Within r2SCAN+rVV10, Re 2-mer on Si(111) with a complete CH3 termination of one CH3 on every top Si atom (remark: this method missed its lab check; reactions weren't searched for, so a lower one may exist) is found to have an energy of the surface-bond-breaking configuration relative to the lowest-energy intact configuration of -2.93 eV.

a bilayer of H-MoSeTe (Se-Mo-Te from the bottom) on H-MoSeTe (Te-Mo-Se from the bottom) in AbA BcB stacking (site order: bottom to top, uppercase = anion) was studied in optB86b-vdW (remark: not checked against measurements), where its vacuum-aligned VBM (upper-side vacuum) equals -4.368 eV and its conduction band edge with respect to the vacuum level above the slab equals -3.742 eV.

Within r2SCAN+rVV10 + harmonic transition-state theory on rescaled rev-vdW-DF2 geometries and vibrations, subsurface H migration toward the (100) surface of Mo (1.3 H/nm², subsurface (≤ 2.15 Å deep) → surface, most stable site of each, w/o tunneling) (remark: the same calculation in rev-vdW-DF2 missed its lab check; rough, as the saddle is mainly a motion of other atoms) is found to have a log10 k (k in s⁻¹) at 200 °C of 12.0, a log10 k (k in s⁻¹) at 300 °C of 12.2 and a log10 k (k in s⁻¹) at 400 °C of 12.4.

Within ωB97M-V/SMD//B3LYP-D4, the aqueous cleavage of the Ti-O bond of Ti(OH)2F-OTi(OH)3 (a cluster model of TiO2) by HCl (3 further explicit waters, etchant at 1 mol/L, its parts already together, a path on which the metal first binds the new group) (remark: this method missed its lab check; the change with temperature is unreliable; a lower path may exist; the metal has fewer neighbors than in many solids, so may react far more easily than its film; the metal may hold too few waters; ωB97M-V's barriers on metals are below measured ones; forms with a further bridge, which can be much lower, were left out) is found to have a ΔG‡ at 80 °C (maximum rise in G from the reactants or any prior minimum) of 41.7 kJ/mol and a log10 of the Eyring rate constant per bond (s⁻¹) at 80 °C and 1 M preassociated etchant of 6.7.